At the r²SCAN level, orthorhombic La2 O1 S2 [Pnma] shows a CBM effective mass of 0.78 m_0.

At the r²SCAN+U level, orthorhombic FeF4 (iron(IV) fluoride) [P2_12_12_1] shows a CBM effective mass of 10.00 m_0.

According to r²SCAN+rVV10, monoclinic Cs1 Eu2 I5 [P2_1/c] has a CBM effective mass of 1.20 m_0.

According to r²SCAN, SrHfWO6 [P-31c] has a CBM effective mass of 2.40 m_0.

According to r²SCAN+rVV10, orthorhombic Cs1 Cu1 K2 S2 [Pnnm] has a CBM effective mass of 0.52 m_0.

At the r²SCAN level, orthorhombic Ba1 F5 Sb1 [Pbcm] shows a CBM effective mass of 0.76 m_0.

According to r²SCAN, cubic Ba2 Eu1 Nb1 O6 [Fm-3m] has a CBM effective mass of 6.50 m_0.

According to r²SCAN, triclinic Gd3 La5 O12 [P1] has a CBM effective mass of 0.74 m_0.

According to r²SCAN, monoclinic Co2 Ge2 Ta1 V1 [Pm] has a CBM effective mass of 0.56 m_0.

According to r²SCAN+U, rhombohedral Ba2 O6 W1 Y1 [R-3m] has a CBM effective mass of 0.95 m_0.

According to r²SCAN+U, NaCe2Br6 [P-31m] has a CBM effective mass of 14.00 m_0.

According to r²SCAN+rVV10, monoclinic Cs2 Li2 Pa1 S4 [C2/m] has a CBM effective mass of 4.30 m_0.